Calculated properties

HSEsol run on β-MoB2 (R-3m) finished: density of states within about 0.4 eV of the Fermi level = 0.235 states/eV per atom
evGW0@PBEsol run on Bi2CaO4 (C2/m, No. 12) finished: calculated widest gap near the Fermi level = 2.878 eV, calculated gap between filled and empty levels = 2.878 eV
DFT (PBEsol) run on O6Sc2SrTi (Pmn21, No. 31), yttrium-on-strontium substitution, site fraction 1/4 finished: substitution energy = -0.39 eV
DFT (PBEsol) run on Fe2O5Zr (Cmcm, No. 63), neutral oxygen-site vacancy (next to 2 Fe and 1 Zr), supercell of 48 atoms (remark: doubtful) finished: net spin moment of the cell = 0.135 μB, largest spin moment on one atom = 3.673 μB
DFT (PBEsol) run on Tl2Te3 (C2/m), Sb substituting for Te (4-fold site), 1 in 18 finished: lattice constant a = 10.21 Å, lattice constant b = 8.220 Å, lattice constant c = 4.227 Å, mean distance from the doped site to its 4 nearest neighbours = 3.055 Å, change in volume per atom = -0.659 %
DFT (PBEsol) run on In3PtSc4 (P4/mmm, No. 123) finished: density of states within about 0.4 eV of the Fermi level = 0.837 states/eV per atom
r2SCAN meta-GGA run on Mn3Se2Sn2 (R-3m, No. 166), germanium-on-tin substitution (12-fold site), site fraction 1/8 finished: density of states within about 0.4 eV of the Fermi level = 0.588 states/eV per atom, spin polarisation near the Fermi level = -2.33 %, net spin moment of the cell = 31.2 μB, largest spin moment on one atom = 2.820 μB
r²SCAN-L run on Zr2TiSnS8 (P2/m), Te substituting for S (site 2 of 4), 1 in 16 (remark: doubtful: it includes the strain energy of another functional's geometry) finished: substitution energy = 1.22 eV
LAK run on 2H-MoS2 (P63/mmc), Co substituting for Mo, 1 in 8 (remark: doubtful: it includes the strain energy of another functional's geometry) finished: substitution energy = 3.91 eV
N12 run on GaMo6Si (Pm-3, No. 200), arsenic-on-silicon substitution, site fraction 1/4 (remark: doubtful: it includes the strain energy of another functional's geometry) finished: substitution energy = 0.94 eV
mBEEF run on A15 trichromium silicide finished: density of states within about 0.4 eV of the Fermi level = 0.640 states/eV per atom
r²SCAN+rVV10 run on C2Hf3N3Ti2 (R-3m, No. 166), neutral hafnium-site vacancy (next to 6 N), 40-atom supercell, referenced to the pure elements finished: formation energy = 2.52 eV